| compound | space group | case | expt. | theory | result |
|---|---|---|---|---|---|
| CaSi₃ | I4/mmm | - | - | r²SCAN | magnetization M 0.00 μ_B/atom |
| Pt₃Te₂Se₄ | C2/m | - | - | optB86b-vdW | calculated density 9.68 g cm⁻³; E_hull (compound itself excluded from the hull) 13 meV per atom; density of states at the Fermi energy 0.38 per eV per atom |
| Cs2CrO3 | C2/c | transition: Curie | - | r2SCAN+U fit to orders | paramagnetic Curie temperature θp by total-energy mapping of magnetic orders 123 K; magnon band width W_mag (fit to spin configurations) 64 meV; spin wave stiffness coefficient from exchange constants fitted to spin configurations 10 meV Å² |
| MnPO4 | P21/c | - | - | r2SCAN+U+rVV10 | maximum atomic magnetic moment μ_max 3.26 μ_B; magnetisation μ0M 0.00 T; E(lowest non-FM order) − E(FM) -3 meV per magnetic atom |
| CrOs | Pm3̄m | - | - | r²SCAN | magnetization M 1.01 μ_B/atom |
| Na₂CeAs₂ | P3̄m1 | - | - | r2SCAN+rVV10 | calculated density 4.40 g cm⁻³; E_hull (compound itself excluded from the hull) 44 meV per atom; cohesive energy 3.51 eV/atom |
| defect chalcopyrite CdAl₂Te₄ | - | - | density = 5.1 g/cm³ (defect chalcopyrite, structure uncertain) | PBE | calculated density 4.76 g cm⁻³; E_hull (compound itself excluded from the hull) -11 meV per atom; cohesive energy 2.94 eV/atom |
| AlPO₄ | P3₁ | temperature: 1200 | - | PET-MAD corrected by r2SCAN, by classical dynamics at 300 K | linear expansion coefficient α at 300 K from MD with a DFT-corrected force field -2.5 10⁻⁶/K |
| ThGeBi | I4/mmm | - | - | r2SCAN+rVV10 | volume per atom 27.8 Å³ per atom |
| SnSiO₃ | Pm3̄m | - | - | PBE | magnetization M 0.00 μ_B/atom |
| Fe₃O₅ | C2/m | - | - | r²SCAN | maximum atomic magnetic moment μ_max 3.77 μ_B; magnetisation μ0M 0.00 T |
| CdNi₃S₄ | Pm3̄n | - | - | HSE06 | calculated band gap 0.00 eV |